DFT results

Calculations on a Si substitutional on Hf in o-HfO$_2$ (space group Pca2$_1$, orthorhombic) (net magnetization 0 μB (q = 0), 1 μB (q = -1), metastable geometry for q = 0) with r2SCAN meta-GGA yield a generalized coordinate change ΔQ, charge states 0/-1 of 4.99 amu^½ Å and a largest shift in atomic position between the relaxed 0 and -1 charge states of 0.44 Å.

Calculations on a C substitutional on O in MgO (net magnetization 1 μB (q = +5), 0 μB (q = +4)) with HSE06 hybrid DFT (remark: it has rearranged away from the named sites; one charge is never the lowest (negative U); an unsure charge correction) yield a generalized coordinate change ΔQ, charge states +5/+4 of 1.37 amu^½ Å and a largest shift in atomic position between the relaxed +5 and +4 charge states of 0.14 Å.

Calculations on interstitial H near the interfaces of the Si(001)/SiO$_2$/ZrO$_2$ stack (at 0.7 Å from interface 2 into a-SiO$_2$ (first a-SiO$_2$/ZrO$_2$ interface), q = +1: bonded to 1 O, q = -1: bonded to 1 Zr) with HSE06 hybrid DFT (remark: one site in one model; one charge is only metastable; the H stays a proton, with its electrons on the stack's own atoms; its depth differs with its charge; this method missed its lab check; includes rebonding) yield an offset ΔQ of the potential energy minima in the configuration coordinate diagram, 0/-1 of 13.2 amu^½ Å.

Calculations on As on Si's site next to P on C's site in 4H-SiC (space group P63mc) (on the hexagonal site of C and the quasi-cubic site of Si, net spin 0 μB at charge +2 and 1 μB at charge +1, in a metastable form at charge +2) with r2SCAN meta-GGA (remark: the same atoms are lower as another defect; one charge is never the lowest (negative U); the pair isn't bound at some charges) yield a generalized coordinate change ΔQ, charge states +2/+1 of 2.18 amu^½ Å and a largest shift in atomic position between the relaxed +2 and +1 charge states of 0.22 Å.

Calculations on a Mg substitutional on Ga adjacent to a Li substitutional on Ga in GaN (net magnetization 2 μB (q = -1), 1 μB (q = -2)) with HISS (remark: the pair isn't bound at some charges) yield a generalized coordinate change ΔQ, charge states -1/-2 of 1.96 amu^½ Å and a largest shift in atomic position between the relaxed -1 and -2 charge states of 0.20 Å.

With HSE06 hybrid DFT, we obtain for an O vacancy near the interface of SiO2 on Si3N4 (model 2) (distance to interface 1 = 4.2 Å, in a-SiO$_2$, Si coordination number 2) (remark: one site in one model; one charge is only metastable; this method missed its lab check; includes rebonding) an offset ΔQ of the potential energy minima in the configuration coordinate diagram, +2/0 of 14.9 amu^½ Å.

Calculations on a Ta substitutional on Al in corundum (Al$_2$O$_3$) (net magnetization 2 μB (q = 0), 3 μB (q = -1)) with r2SCAN meta-GGA yield a generalized coordinate change ΔQ, charge states 0/-1 of 1.02 amu^½ Å and a largest shift in atomic position between the relaxed 0 and -1 charge states of 0.07 Å.

Calculations on a N substitutional on O in HfZrO$_4$ (space group Pc, monoclinic) (O site, 2 Hf + 1 Zr neighbours at a mean 2.11 Å, net moment 1 μB at charge +2 and 0 μB at charge +1, metastable form at charge +2) with HISS yield a generalized coordinate change ΔQ, charge states +2/+1 of 2.97 amu^½ Å and a largest shift in atomic position between the relaxed +2 and +1 charge states of 0.24 Å.

With HSE06 hybrid DFT, we obtain for a Ni substitutional on Y in bixbyite Y$_2$O$_3$ (6-fold O-coordinated Y site, mean distance 2.28 Å, total magnetic moment 2 μB for q = -1 and 1 μB for q = -2, metastable configuration for q = -2) a generalized coordinate change ΔQ, charge states -1/-2 of 8.23 amu^½ Å and a largest shift in atomic position between the relaxed -1 and -2 charge states of 0.97 Å.

With HSE06 hybrid DFT, we obtain for interstitial Ni adjacent to substitutional In in Si (net magnetization 1 μB (q = 0), 0 μB (q = -1), metastable geometry for q = 0) a generalized coordinate change ΔQ, charge states 0/-1 of 0.99 amu^½ Å and a largest shift in atomic position between the relaxed 0 and -1 charge states of 0.07 Å.

With HSE06 hybrid DFT, we obtain for a Pb substitutional on Zn in ZnO (net magnetization 0 μB (q = +2), 1 μB (q = +1)) a generalized coordinate change ΔQ, charge states +2/+1 of 1.78 amu^½ Å and a largest shift in atomic position between the relaxed +2 and +1 charge states of 0.18 Å.

With r2SCAN meta-GGA, we obtain for Sb on Zn's site in ZnTe (space group F-43m) (net spin 0 μB at charge +1 and 1 μB at charge 0) a generalized coordinate change ΔQ, charge states +1/0 of 11.12 amu^½ Å and a largest shift in atomic position between the relaxed +1 and 0 charge states of 0.84 Å.

With HSE06 hybrid DFT, we obtain for a near-interfacial O_i defect in the Al$_2$O$_3$-on-4H-SiC(0001) structure (Al$_2$O$_3$/4H-SiC(000-1) C-face interface 2, 0.5 Å into the amorphous Al$_2$O$_3$, neighbours 3 Al at q = 0 and 4 Al at q = -2) (remark: one site in one model; includes a wider rearrangement of the stack; the defect moves or rebonds away from this site; not converged with the cell's size; its depth differs with its charge; this method missed its lab check; includes rebonding) an offset ΔQ of the potential energy minima in the configuration coordinate diagram, 0/-2 of 17.7 amu^½ Å.

Calculations on a Ti substitutional on Si adjacent to a C substitutional on Si in beta-Si$_3$N$_4$ (net magnetization 1 μB (q = -1), 0 μB (q = -2), metastable geometry for q = -1) with HSE06 hybrid DFT (remark: the spin is unsure) yield a generalized coordinate change ΔQ, charge states -1/-2 of 1.97 amu^½ Å and a largest shift in atomic position between the relaxed -1 and -2 charge states of 0.32 Å.

Calculations on a Sn vacancy defect in rutile SnO$_2$ (net magnetization 1 μB (q = -1), 2 μB (q = -2), metastable geometry for q = -1) with HISS (remark: may be a broken-symmetry spin state; one charge is never the lowest (negative U)) yield a generalized coordinate change ΔQ, charge states -1/-2 of 2.90 amu^½ Å and a largest shift in atomic position between the relaxed -1 and -2 charge states of 0.16 Å.

With HSE06 hybrid DFT, we obtain for a C substitutional on O in hexagonal La$_2$O$_3$ (space group P-3m1, trigonal) (net magnetization 1 μB (q = +1), 2 μB (q = 0), metastable geometry for q = 0) (remark: one charge is never the lowest (negative U)) a generalized coordinate change ΔQ, charge states +1/0 of 4.41 amu^½ Å and a largest shift in atomic position between the relaxed +1 and 0 charge states of 0.33 Å.

Calculations on interstitial O next to interstitial O in InGaZnO4 (space group P2/m) (with its cations ordered, net spin 1 μB at charge +1 and 0 μB at charge 0) with r2SCAN meta-GGA (remark: one charge is never the lowest (negative U); the pair isn't bound at some charges; one charge would lose its carrier to a band) yield a generalized coordinate change ΔQ, charge states +1/0 of 4.11 amu^½ Å and a largest shift in atomic position between the relaxed +1 and 0 charge states of 0.63 Å.

With HSE06 hybrid DFT, we obtain for interstitial H adjacent to a Zr substitutional on Si in α-quartz SiO$_2$ (net magnetization 1 μB (q = 0), 0 μB (q = -1), metastable geometry for q = -1) (remark: one charge is never the lowest (negative U)) a generalized coordinate change ΔQ, charge states 0/-1 of 10.29 amu^½ Å and a largest shift in atomic position between the relaxed 0 and -1 charge states of 1.36 Å.

With HSE06 hybrid DFT, we obtain for an O vacancy near the interface of amorphous Y2O3 on amorphous SiO2 (4.3 Å into the amorphous SiO2 from interface 1, at a site bonded to 2 Si) (remark: one site in one model; a metastable level; not converged with the cell's size; this method missed its lab check; includes rebonding) an offset ΔQ of the potential energy minima in the configuration coordinate diagram, +2/+1 of 7.5 amu^½ Å.

With HSE06 hybrid DFT, we obtain for a Ga-on-As antisite in GaAs (net magnetization 1 μB (q = -1), 0 μB (q = -2)) a generalized coordinate change ΔQ, charge states -1/-2 of 2.42 amu^½ Å and a largest shift in atomic position between the relaxed -1 and -2 charge states of 0.11 Å.

Calculations on interstitial O near the interface of monoclinic HfO2(001) on amorphous SiO2 (0.1 Å into the amorphous SiO2 from interface 2, bonded to 2 Si at charge 0, bonded to 2 Si at charge -2) with HSE06 hybrid DFT (remark: one site in one model; includes a wider rearrangement of the stack; the defect moves or rebonds away from this site; its depth differs with its charge; this method missed its lab check; includes rebonding) yield an offset ΔQ of the potential energy minima in the configuration coordinate diagram, 0/-2 of 14.9 amu^½ Å.

Calculations on Os on In's site in bixbyite In2O3 (space group Ia-3) (on the In site with 6 O neighbours at a mean 2.18 Å, net spin 2 μB at charge +3 and 3 μB at charge +2, in a metastable form at charge +3) with HISS yield a generalized coordinate change ΔQ, charge states +3/+2 of 2.09 amu^½ Å and a largest shift in atomic position between the relaxed +3 and +2 charge states of 0.12 Å.

With DD-r2SCAN, we obtain for a Ga-on-P antisite in GaP (net magnetization 3 μB (q = +1), 2 μB (q = 0)) (remark: the spin is unsure) a generalized coordinate change ΔQ, charge states +1/0 of 2.25 amu^½ Å and a largest shift in atomic position between the relaxed +1 and 0 charge states of 0.10 Å.

Calculations on interstitial H near the interfaces of the Si(001)/SiO$_2$/HfO$_2$ stack (interface 4, a-SiO$_2$ on the lower Si(001) face, 0.5 Å into the SiO$_2$, charge +1: bonded to 1 O, charge -1: bonded to 1 Si) with HSE06 hybrid DFT (remark: one site in one model; its depth differs with its charge; this method missed its lab check; includes rebonding) yield an offset ΔQ of the potential energy minima in the configuration coordinate diagram, +1/-1 of 11.0 amu^½ Å.

Calculations on interstitial H near the interface of Si$_3$N$_4$ on the polar faces of GaN (Ga-face (0001) GaN/amorphous Si$_3$N$_4$ interface 1, 1.0 Å on the a-Si$_3$N$_4$ side, bonded to 1 N in charge state +1, to 1 Si in charge state -1) with HSE06 hybrid DFT (remark: one site in one model; the defect moves or rebonds away from this site; this method missed its lab check; includes rebonding) yield an offset ΔQ of the potential energy minima in the configuration coordinate diagram, +1/-1 of 7.1 amu^½ Å.

Calculations on substitutional S on the O site near the interface of amorphous HfO$_2$ on monolayer WS$_2$ (distance to interface 1 = 3.0 Å, in a-HfO$_2$, Hf coordination number 3) with HSE06+D3(BJ) (remark: one site in one model; one charge is only metastable; includes a wider rearrangement of the stack; not converged with the cell's size; this method missed its lab check; includes rebonding) yield an offset ΔQ of the potential energy minima in the configuration coordinate diagram, +2/+1 of 29.1 amu^½ Å.

Calculations on an N vacancy near the interface of amorphous Al2O3 on amorphous Si3N4 (4.1 Å into the amorphous Si3N4 from interface 2, at a site bonded to 2 Si) with HSE06 hybrid DFT (remark: one site in one model; the glass itself may hold the carrier; its rebonding leaves an atom further out short of a bond; not converged with the cell's size; this method missed its lab check; includes rebonding) yield an offset ΔQ of the potential energy minima in the configuration coordinate diagram, +3/+1 of 6.0 amu^½ Å.

With r2SCAN meta-GGA, we obtain for Ba on Zr's site in monoclinic ZrO2 (space group P21/c) (net spin 1 μB at charge +1 and 0 μB at charge 0) (remark: the same atoms are lower as another defect) a generalized coordinate change ΔQ, charge states +1/0 of 2.39 amu^½ Å and a largest shift in atomic position between the relaxed +1 and 0 charge states of 0.29 Å.

Calculations on a Zn substitutional on Ti in anatase (TiO$_2$) (net magnetization 1 μB (q = +1), 0 μB (q = 0)) with r2SCAN meta-GGA (remark: the same atoms are lower as another defect) yield a generalized coordinate change ΔQ, charge states +1/0 of 2.31 amu^½ Å and a largest shift in atomic position between the relaxed +1 and 0 charge states of 0.18 Å.

With HSE06 hybrid DFT, we obtain for H interstitial (H_i) near the interface, o-Hf$_{0.5}$Zr$_{0.5}$O$_2$(100) on a-SiO$_2$ (interface 1, 2.3 Å deep in orthorhombic Hf$_{0.5}$Zr$_{0.5}$O$_2$, binds 1 O when in charge state +1 and 1 Si when in charge state -1) (remark: one site in one model; its depth differs with its charge; this method missed its lab check; includes rebonding) an offset ΔQ of the potential energy minima in the configuration coordinate diagram, +1/-1 of 8.7 amu^½ Å.

Calculations on a vacancy of Ti in tetragonal SrTiO3 (space group I4/mcm) (net spin 0 μB at charge 0 and 1 μB at charge -1, in a metastable form at charge 0) with DD-r2SCAN (remark: a lower electronic state was found; one charge is never the lowest (negative U); one charge would lose its carrier to a band; depends on the cell's size; may include a distortion of the host itself) yield a generalized coordinate change ΔQ, charge states 0/-1 of 3.88 amu^½ Å and a largest shift in atomic position between the relaxed 0 and -1 charge states of 0.52 Å.

Calculations on Pd on Ge's site in diamond-cubic Ge (space group Fd-3m) (net spin 1 μB at charge -1 and 0 μB at charge -2) with HISS (remark: the spin is unsure) yield a generalized coordinate change ΔQ, charge states -1/-2 of 3.70 amu^½ Å and a largest shift in atomic position between the relaxed -1 and -2 charge states of 0.20 Å.